Within optB88-vdW//rev-vdW-DF2, the reaction HCOO* → HCO* + O* on Ir(100) (remark: the same calculation in rev-vdW-DF2 missed its lab check) is found to have an intrinsic activation energy of the surface step, from the adsorbed reactant of 0.75 eV. CH3OH* → CH3O* + H* on Ru(0001) at a DMPD precoverage of 1.3 nm⁻² (1.59 nm² cell, dmpd: 2,4-dimethylpentadienyl) was studied in rev-vdW-DF2 (remark: this method missed its lab check on clean surfaces' barriers), where its intrinsic activation energy of the surface step, from the adsorbed reactant equals 0.53 eV and its reverse activation barrier from the separately adsorbed products equals 1.15 eV.